1. AlCl3 adsorbed on α-quartz SiO2(10-10) with 7.6 vicinal silanols per nm², non-dissociative adsorption, θ = 0.76 nm⁻²: HSE06-D3//r2SCAN+rVV10 (remark: the same calculation in r2SCAN+rVV10 missed its lab check) E_ad referenced to 0.5 Al2Cl6 -1.11 eV
2. Ru(CH2CHCHCH2)* → Ru(CH2CHCHCH)* + H* on Ru(0001) precovered with 11.8 O/nm², surface cell area 1.02 nm²: rev-vdW-DF2 (remark: this method missed its lab check on clean surfaces' barriers; the barrier may be too high, as the path starts above the reactants' lowest state; it binds differently on the clean surface) ΔΔE_TS (covered − clean, each vs. gas phase) 1.80 eV
3. the gas-phase ion-pair formation e⁻ + OsOF → OsF⁺ + O⁻ + e⁻: CCSD(T)//ωB97X-D3(BJ) (remark: not checked against measurements; some of this molecule's thresholds have a large triples correction) 0 K thermochemical threshold energy 13.57 eV
4. amorphous InGaZnO4 quenched at 270 K/ps, O atom (bonded to 1 In, 1 Ga and 2 Zn; 2.81 Å from the defect) at an O vacancy holding one H (charge +1; as H on metal; the missing O was bonded to 1 In, 1 Ga and 2 Zn; nearest metals Ga at 1.9 Å, Zn at 2.0 Å, In at 2.1 Å, Zn at 2.6 Å and Ga at 3.5 Å): LAK on r2SCAN geometries (remark: such values missed their lab check; a learned potential made the glass) C_Q(¹⁷O) -2.89 MHz
5. Si, Au_Si–Al_Si pair, spin magnetic moments of 2 and 1 μB in charge states 0 and -1, respectively: HISS (remark: the spin is unsure; this method missed its lab check) (0/−1) level relative to the valence band maximum 0.73 eV, (0/−1) level's depth below the conduction band minimum 0.69 eV
6. tetragonal (P42/nmc) HfO2 with Ce on 6.25% of the cation sites, clamped to the polar phase's (001) plane at -1% biaxial strain, in its own lowest orientation, one quasi-random Hf30Ce2O64 cell: DFT (r2SCAN) (remark: the same calculation in r2SCAN+rVV10 missed its lab check) total energy relative to the ferroelectric orthorhombic (Pca2_1) film 70.3 meV per formula unit
7. gas-phase reaction Ru(CO)4(PMe3) → Ru(CO)3(PMe3) + CO: ωB97M-V//PBE0-D3(BJ) (remark: this method missed its lab check) bond dissociation enthalpy (BDE) at 298 K 141.6 kJ mol⁻¹, free energy change ΔG for the reaction at 298 K, 1 bar 90 kJ mol⁻¹, free energy change ΔG for the reaction at 500 K, 1 bar 54 kJ mol⁻¹, free energy change ΔG for the reaction at 700 K, 1 bar 18 kJ mol⁻¹
8. the reaction CH3NH2* → CH3* + NH2* on Rh(111): harmonic transition-state theory on optB88-vdW//rev-vdW-DF2 (remark: the same calculation in rev-vdW-DF2 missed its lab check on barriers) log10(k_f/s⁻¹) at 200 °C -7.7, log10(k_f/s⁻¹) at 300 °C -4.0, log10(k_f/s⁻¹) at 400 °C -1.5, log10 of the reverse reaction rate per site in s⁻¹ at unit coverages and 300 °C -2.7, log10 of the reaction probability per gas-surface collision at 300 °C -9.4
9. the reaction CH3CH2CH2* → CH3CH2CH* + H* on Mo(110): harmonic transition-state theory on RPBE//rev-vdW-DF2 log10(k_f/s⁻¹) at 200 °C 7.4, log10(k_f/s⁻¹) at 300 °C 8.4, log10(k_f/s⁻¹) at 400 °C 9.1, log10 of the reverse reaction rate per site in s⁻¹ at unit coverages and 300 °C 4.4
10. α-Al2O3 in R-3c, Fe_Al defect, spin magnetic moments of 2 and 3 μB in charge states +1 and 0, respectively, metastable in charge state 0: DD-r2SCAN (remark: a lower electronic state was found; such values missed their lab check) Franck–Condon relaxation energy in charge state +1 after a vertical transition from charge state 0 1.30 eV, HR factor, q = +1, starting at the q = 0 geometry 17, 1D effective phonon energy ħΩ, charge +1, +1/0 CCD 68 meV, Franck–Condon relaxation energy in charge state 0 after a vertical transition from charge state +1 1.49 eV, HR factor, q = 0, starting at the q = +1 geometry 19, 1D effective phonon energy ħΩ, charge 0, +1/0 CCD 69 meV
11. amorphous Ga2O3, metal atom (of those within 4 Å) whose 1s level changes most at interstitial H (charge +1): HSE06 ΔSCF on r2SCAN geometries (remark: not checked against measurements; a learned potential made the glass; without the cell's charged background, about 0.2 eV higher per unit of positive charge; some sites include a lasting rearrangement of the glass) mean shift in Ga 2p core-electron binding energy (ΔCEBE) across 16 sites where the atom is gallium, measured from that element's average in the defect-free film 0.27 eV, minimum Ga 2p core-level binding-energy shift over 16 Ga sites (relative to the Ga mean in the defect-free film) -0.49 eV, Ga 2p core-level binding energy shift relative to the Ga average in the defect-free film (maximum over 16 sites where the atom is Ga) 0.77 eV, Ga 2p BE shift vs. the defect-free film's Ga mean (average of the 5 sites with 4 O as bonded neighbors) 0.51 eV, Ga 2p BE shift vs. the defect-free film's Ga mean (average of the 10 sites with 5 O as bonded neighbors) 0.23 eV
12. amorphous InGaO_x (In/Ga = 3/1), Ga atom (bonded to 4 O; 3.20 Å from the defect) at interstitial H (charge -1; as a hydroxyl; nearest metals In at 2.6 Å, In at 2.6 Å, In at 3.2 Å, Ga at 3.2 Å and In at 3.3 Å): HSE06 on r2SCAN geometries (remark: such values missed their lab check; a learned potential made the glass; it may ionize in a larger cell; metals trap two of the electrons, and in HSE06 such forms are almost never as stable as charge +1) nuclear quadrupole coupling constant C_Q of ⁷¹Ga 21.0 MHz